First-principles data

When interstitial O near the interface of amorphous HfO2 on amorphous InGa3Zn2O8 (0.0 Å into the amorphous HfO2 from interface 2, bonded to 2 O at charge +2, bonded to 2 Hf + 1 In + 1 Zn at charge -2) is calculated with TASK (remark: one site in one model; one charge is only metastable; the glass itself may hold the carrier; its depth differs with its charge; the same calculation in HSE06 missed its lab check), the trap energy E<sub>T</sub> − E<sub>V</sub> for the +2/+1 transition, with respect to the a-InGa<sub>3</sub>Zn<sub>2</sub>O<sub>8</sub> valence band is -0.73 eV.